Simulation summary

Within LDA, a neutral Ga vacancy defect in Ga3 Sb3 Zr10 in P6̄2m, no. 189 (supercell size: 32 atoms) is found to have a density of states within about 0.4 eV of the Fermi level of 0.766 states/eV per atom.
Within PBEsol, the neutral Zn self-interstitial in C1 Ru2 Y1 Zn2 in P4/mmm, no. 123 (supercell size: 24 atoms) is found to have a density of states within about 0.4 eV of the Fermi level of 0.403 states/eV per atom.
Within PBEsol, Ga1 In3 Rh3 in R3̄m, no. 166 is found to have a density of states within about 0.4 eV of the Fermi level of 0.502 states/eV per atom, a shear modulus (Hill average) of 43.55 GPa, a Young's modulus (Hill average) of 119.1 GPa, an elastic constant C11 of 234.9 GPa, an elastic constant C12 of 118.9 GPa and an elastic constant C13 of 98.30 GPa.
Substitutional La on the vanadium site in Cr3Si-type V₃Ge (site fraction 1/24) was studied in r2SCAN, where its density of states within about 0.4 eV of the Fermi level equals 1.030 states/eV per atom.